According to PBEsol ΔSCF on r2SCAN+rVV10 geometries, a surface Si atom (bonded to H and 2 Si, and to C of the adsorbate; 1.4 Å below the adsorbate-free surface's top heavy atom) beside reacted benzaldehyde (inserted into a surface Si-Si bond) on (OH + H)/Si(100)-(2×1) (one pair per dimer, all OH on one side of the row) (coverage 0.85 per nm²) (remark: its lab check passed, but had no case like this; other products may be lower) has a Si 2p3/2 binding energy (referenced to the vacuum level of the adsorbate-free surface, calibrated to one measured line) of 103.99 eV and a XPS chemical shift of Si 2p3/2 from the substrate component of 0.28 eV.
According to r2SCAN ΔSCF on r2SCAN+rVV10 geometries, a surface Si atom (bonded to 3 O, and to O of the adsorbate; 1.4 Å below the adsorbate-free surface's top heavy atom) beside the adsorbed product of the step OH* + MeSO3H → O3SMe* + H2O on (101) surface of α-cristobalite SiO2 with a single-silanol density of 4.9 nm⁻² (coverage 0.61 per nm²) (remark: its lab check passed, but had no case like this; the product may have lower forms) has a Si 2p3/2 binding energy (referenced to the vacuum level of the adsorbate-free surface, calibrated to one measured line) of 109.08 eV, a XPS chemical shift of Si 2p3/2 from the substrate component of 0.44 eV, a Si 2p3/2 XPS shift due to initial-state effects, measured from the substrate's own peak of 0.47 eV and a final-state (screening) contribution to the Si 2p3/2 binding energy shift from the substrate line of -0.03 eV.